Computed values

At the the study of doping limits (r²SCAN, against HSE06's band edges) level, CdSb<sub>2</sub>O<sub>6</sub> (No. 150) shows a p-type doping limit above the valence-band top of 1.74 eV and a n-type doping limit below the conduction-band bottom of -1.47 eV.
According to DFT (r2SCAN), Mn<sub>5</sub>AlB<sub>4</sub> (manganese aluminum boride) (No. 47) has a density of 5.93 g/cm³, an energy above competing phases of 88 meV/atom, a cohesive energy of 4.80 eV/atom and a states at Fermi level of 0.38 per eV per atom.
According to hybrid DFT (HSE06), InSiAsO6 (P312) has a calculated least direct gap of 4.93 eV, a calculated band gap with spin-orbit coupling of 4.72 eV, a density of 5.85 g/cm³ and an energy above competing phases of 35 meV/atom.
According to DFT (r2SCAN), Sc4Zr3Ta4C8 (C2/m) has a bulk modulus of 144 GPa.
At the DFT (r2SCAN) level, the (101) facet of La-Mg-Sn compound LaMgSn (No. 62) shows a work function of 2.86 eV.
According to DFT (r2SCAN), NaLi<sub>4</sub>CuAs<sub>2</sub> (sodium lithium copper arsenide) (No. 160) has a density of 3.74 g/cm³ and a cohesive energy of 2.73 eV/atom.
According to r²SCAN+rVV10, HgCdTeSe (No. 24) has a volume of 31.6 Å³/atom.
According to r²SCAN, Reuss's bound at 300 K, Li<sub>3</sub>NbO<sub>4</sub> (lithium niobium oxide) (No. 121) has a Reuss bulk modulus at 300 K by r2SCAN of 59.8 GPa.
At the DFT (r2SCAN) level, SrCo<sub>2</sub>O<sub>4</sub> (strontium cobalt oxide) (No. 62) shows a density of 6.38 g/cm³, an energy above competing phases of 110 meV/atom and a cohesive energy of 5.01 eV/atom.
At the DFT (r2SCAN) level, NdN (Fm-3m) shows a formation energy of -1.59 eV/atom. When it is measured, the formation enthalpy is -327 kJ/mol, or -1.69 eV/atom (rock salt).
According to DFT (r2SCAN), Na<sub>3</sub>Li<sub>3</sub>BeS<sub>4</sub> (sodium lithium beryllium sulfide) (No. 186) has a density of 1.99 g/cm³, an energy above competing phases of 34 meV/atom and a cohesive energy of 3.49 eV/atom.
According to r²SCAN+rVV10, Mg<sub>2</sub>Si<sub>5</sub>C<sub>5</sub>O<sub>4</sub> (No. 156) has a density of 3.31 g/cm³, an energy above competing phases of 79 meV/atom and a cohesive energy of 6.30 eV/atom.